Computed values

One triplet O2 molecule in GeO2 in the amorphous state (most stable site in a single supercell, center 3.07 Å from the nearest unperturbed host atom, shortest guest–host distance d(O–O) = 2.93 Å, static) was studied in r2SCAN+rVV10 (remark: a learned potential made the glass; the search can miss sites where the gas takes an electron or reacts), where its maximum guest harmonic frequency in the frozen-host approximation equals 1640 1/cm, its 2nd highest harmonic frequency of the guest (host atoms fixed) equals 100 1/cm, its 3rd highest guest harmonic frequency in the frozen-host approximation equals 80 1/cm, its 4th highest guest harmonic frequency in the frozen-host approximation equals 60 1/cm and its 5th highest guest harmonic frequency in the frozen-host approximation equals 40 1/cm.
Within PBEsol on r2SCAN geometries, N on O's site (1.7 Å into the monoclinic HfO2(001) from the electrode's outer plane; nearest its centre are N at 0.0 Å, Al at 1.9 Å and Hf at 2.0 Å) in a stack of monoclinic HfO2(001) between Ti3AlC(001) electrodes (remark: atoms' shifts narrowly missed their lab check; one small model of the interface; atoms move off their sites; the stack's own moments are left out) is found to have an initial-state Al 2p XPS shift produced by the defect at a single atomic site 1.9 Å from its center of 0.07 eV, an initial-state Hf 4f XPS shift produced by the defect at a single atomic site 2.0 Å from its center of -0.33 eV, an initial-state Hf 4f XPS shift produced by the defect at a single atomic site 2.1 Å from its center of -0.44 eV, an initial-state Ti 2p XPS shift produced by the defect at a single atomic site 2.2 Å from its center of -0.09 eV, a defect-induced O 1s XPS binding energy shift in the initial-state approximation for the one atom of the lower-valued of 2 types located 2.9 Å from the center of the defect of -0.16 eV and a defect-induced O 1s BE shift without final-state effects (one atom 2.9 Å from the defect center, higher signed value of the 2 site types there) of 0.07 eV.
Within B3LYP-D4/C-PCM, F⁻-induced Si–Ge bond scission in the SiGe model cluster SiF3-Ge(GeH3)3 in water (extra explicit waters: 3, etchant: 1 M, mechanism: associative) (remark: this method missed its lab check; rough, as its top isn't a saddle; ωB97M-V's barriers for Ge and SiGe are far above those from measured etch rates) is found to have a Gibbs energy change at 25 °C on going from the structure at the foot of the ωB97M-V barrier to the one at its top of 40.0 kJ mol⁻¹.
The etch step (*O)2SiF2 + HF(g) + HF(g) → (*O)SiF3 + *OH + HF(g) (HF breaking the Si-O back bond, with a second HF as the proton's relay; once the site has reacted with 1 HF) on α-quartz SiO2(10-10) surface with 7.6 vicinal Si-OH groups per nm² (lateral cell size: 1.31 nm²) was studied in r2SCAN+rVV10, where its length of the newly formed Si–F bond in the product equals 1.58 Å and its length of the newly formed O–H bond in the product equals 0.96 Å.
Within binary-encounter-Bethe (BEB) theory on G0W0 levels//ωB97X-D3(BJ), gaseous Zn(NEt2)2 (name: bis(diethylamido)zinc) (remark: not checked against measurements) is found to have a total electron-impact ionization cross section at 50 eV of 29.6 Å², a total electron-impact ionization cross section at 70 eV of 31.5 Å², a total electron-impact ionization cross section at 100 eV of 30.9 Å², a total electron-impact ionization cross section at 200 eV of 25.1 Å², a total electron-impact ionization cross section at 500 eV of 15.2 Å² and a total electron-impact ionization cross section at 1000 eV of 9.36 Å².
Within r2SCAN + transition-state theory with r2SCAN vibrations, the Pd adatom on MnP-structured PdSi(001) with Si termination (bulk-truncated surface, most stable termination) (remark: this method missed its lab check on pure metals' adatoms; its lowest form is 2 × Si vacancy plus 2 × Si adatom plus Pd adatom; a lower path may exist; a lower form of the defect may exist; may depend on the cell's size; this ideal face wouldn't be stable in equilibrium) is found to have a log10 D_defect (cm²/s) at 300 °C, ⊥ [010] of -16.1.
A scandium dopant on a silicon site adjacent to a fluorine dopant on a carbon site in 4H-SiC (P63mc, #186) (4H polytype, charge -1, spin 1/2, on the hexagonal site of Si and the quasi-cubic site of C, about Cs symmetry, nucleus: Si with 4 C at 1.84 to 1.89 Å, 5.16 Å from the atom with the most spin, mean of 2 alike) was studied in r2SCAN on HSE06 geometries (remark: the isotropic part lacks core polarization), where its A_iso(²⁹Si) equals -9.81 MHz and its A_dip(²⁹Si) (A∥ = A_iso + 2A_dip) equals -1.07 MHz.
the gas-phase dissociation YCl2(OSiMe3)⁻ → YCl(OSiMe3) + Cl⁻ was studied in ωB97M-V//ωB97X-D3(BJ) (remark: not checked against measurements), where its energy of dissociation at 0 K equals 2.89 eV.
Within r2SCAN on r2SCAN+rVV10 geometries, a freestanding (0001)-oriented film of wurtzite AlN (P63mc, 6 cation layers thick) (2×2 supercell, 4 Cl⁻ adsorbed on the positive surface and as many H⁺ on the negative surface per 33 Å² cell) (remark: not checked against measurements; unsure, as the film's gap is nearly or fully closed in r2SCAN+rVV10; includes the effect of the field from its faces' net charge; the bare film is only metastable) is found to have a reaction energy relative to the bare film per pair of charges added to the surfaces, with uptake of HCl (negative if favorable) of -3.401 eV.
H interstitial near the amorphous ZrO2/amorphous Al2O3 interface (z = 1.6 Å into a-ZrO2 (z = 0 at interface 2), nearest bonded atoms 1 O at q = +1 and 2 Zr at q = -1, ε_F = ε_VBM of a-ZrO2, μ set by molecular H2) was studied in r2SCAN (remark: one site in one model; the H stays a proton, with its electrons on the stack's own atoms; not checked against measurements), where its formation energy, charge state 0 equals 1.92 eV.
Within HSE06 on r2SCAN geometries, 1.3×10²¹ cm⁻³ Mg-doped SiC (polytype 4H, P63mc, Si-site dopant fraction 2.78%) (neutral dopants periodically arranged on quasi-cubic sites (4 C neighbors, symmetry 3m), undoped lattice constants from r2SCAN, SOC omitted) (remark: not checked against measurements; another form is close in energy, and other methods may prefer it) is found to have a calculated gap between occupied and unoccupied bands of the doped supercell at the sampled k-points of 0.113 eV.
a Si dangling bond (backed by two Si and one O) with added S near the interface of SiO2 on Si0.75Ge0.25(001) strained to Si (in the Si0.75Ge0.25, 0.8 Å away from interface 2) was studied in HSE06 (remark: one site in one model; the passivant also bonds to other atoms), where its total spin magnetisation in charge state +1 equals 0.00 μ_B, its nearest-neighbour distance of the S atom (S–Si), q = +1 equals 2.131 Å and its IAO-based partial atomic charge on S at total charge +1 equals -0.27 e.